Simulation summary

[DFT (PBEsol)] gamma′-GaNi3, (111) facet, 8.1 Å thick film: calculated band gap = 0.0 eV; vs expt.: bulk GaNi3 (Cu3Au type, Pm-3m): band gap = 0 eV (a metal, no gap)
[HSE06@PBE] bismuth oxysulfide (space group I4/mmm, no. 139), (100) facet, 7.6 Å thick film: EA = 3.1 eV
[DFT (PBE)] CrB-type NiZr, (001) facet, 4.0 Å thick film: surface formation energy = 1.8 J/m^2
[DFT (PBE)] PtSeTe (space group P3m1): N(E) within ~0.2 eV of EF = 0.320 states/eV per atom
[DFT (PBE)] AgMg2Li (space group Fm-3m, no. 225), (110) facet, 7.1 Å thick film: N(E) within ~0.2 eV of EF = 0.530 states/eV per atom
[PET-MAD-S 1.6 (machine-learned potential)] ω-Zr (space group P6/mmm), (0001) surface, 14.5 Å film: surface formation energy = 2.3 J/m^2; vs expt.: Zr (α (hcp), P63/mmc): mean surface energy = 1.9 J/m²
[r2SCANh] Sc2AlN3 (space group I4/mmm), (110) surface, 6.6 Å film: EA = 2.2 eV
[DFT (r2SCAN)] HfSnSiGeO8 (space group I-4m2), neutral H interstitial, 24-atom cell: calculated largest energy gap near the Fermi level = 2.828 eV, calculated occupied-unoccupied gap = 0.000 eV
[AM05] cubic antiperovskite SnSr3O, Sb substitutional on Sn (Sb(Sn)), sublattice concentration 1/7 (remark: doubtful: it includes the strain energy of another functional's geometry): substitutional energy = -0.4 eV
[DFT (r2SCAN)] InNiTh (space group P-62m, no. 189), Pt substitutional on Ni (Pt(Ni)) (next to 3 In and 6 Th), 16.7% Pt doping: cell parameter a = 7.394 angstrom, c-axis lattice parameter = 4.139 angstrom, doped-site bond distance d_avg, averaged over the 9 nearest neighbours = 3.009 angstrom, ΔV_atom/V_atom = 1.645 %
[DFT (PBE)] ordered YInGa1.5Al0.5N4 (space group Pm, no. 6): ρ_calc = 5.491 g/cm^3, mean distance to the closest neighbouring atom = 2.022 angstrom, cell parameter a = 5.970 angstrom, b lattice parameter = 3.439 angstrom, c-axis lattice parameter = 11.13 angstrom, angle between the a and c axes of the conventional cell = 90.19 °
[DFT (PBE)] rhodochrosite (manganese carbonate) (space group R-3c, no. 167), Ni substitutional on Mn (Ni(Mn)), sublattice concentration 1/8: M_tot per cell = 2.999 Bohr magnetons, largest local spin magnetic moment μ_spin = 4.499 Bohr magnetons
[MACE-MPA-0 (machine-learned potential)] CoCuYP2 (space group I-4m2, no. 119): wavenumber of the lowest-lying optical phonon at the Brillouin zone centre (negative if imaginary) = 78.31 1/cm
[PBE+D3(BJ)] BiSbTe3 (space group R3m, no. 160), ultrathin sheet, 2 monolayers (remark: doubtful): ionization energy = 4.8 eV
[DFT (PBEsol)] Na2ZnHfO4 (space group C2/m), (010) surface, 4.7 Å film: calculated smallest valence-to-conduction band gap at the same k-point = 1.330 eV
[DFT (PBEsol)] MoWN (space group I41md, no. 109), (110) facet, 7.5 Å thick film: mean distance to the closest neighbouring atom = 2.012 angstrom, slab thickness d between the centres of the outermost atoms = 6.372 angstrom, minimum interatomic distance = 1.901 angstrom
[SevenNet-l3i5+D3(BJ) (machine-learned potential)] Rh2O3(II)-type alumina: heat of formation = -3.0 eV atom⁻¹; vs expt.: Al2O3 (phase not stated): formation enthalpy = -398 kcal/mol, or -3.45 eV/atom (298 K)
[DFT (r2SCAN)] TaNb2N3 (space group Cm), (010) surface, 5.9 Å film (remark: doubtful: it includes the strain energy of another functional's geometry): surface formation energy = 3.2 J/m^2
[DFT (PBEsol)] Al6Ni2TaTi3 (space group P2/m, no. 10), (100) facet, 13.5 Å thick film: N(E) within ~0.2 eV of EF = 0.781 states/eV per atom
[DFT (PBE)] L12 LaSn3 (space group Pm-3m): ρ_calc = 7.341 g/cm^3, mean distance to the closest neighbouring atom = 3.408 angstrom, cell parameter a = 4.820 angstrom, mean Sn–neighbor distance (12 nearest neighbors) = 3.408 angstrom; vs expt.: a = 4.782 Å (ordered Cu3Au type)
[PBE+D3(BJ)] ordered Ge0.5Si0.5C (space group R3m, no. 160), neutral Ge on the C site (Ge(C)) (next to 1 Ge and 3 Si), 28-atom cell, μi = μi(pure element) (remark: doubtful: it includes the strain energy of another functional's geometry): E_f = 2.6 eV
[DFT (r2SCAN)] MoTaS3Se (space group P3m1, no. 156), neutral Mo vacancy (V(Mo)), 24-atom cell, μi = μi(pure element) (remark: doubtful: it includes the strain energy of another functional's geometry): E_f = 5.6 eV
[DFT (PBEsol)] ordered SnS1.25Se0.75 (space group Cm, no. 8): mean Se–neighbor distance (3 nearest neighbors) = 2.699 angstrom
[DFT (PBE)] InTl (space group Imma, no. 74), (110) facet, 5.6 Å thick film: surface formation energy = 0.3 J/m^2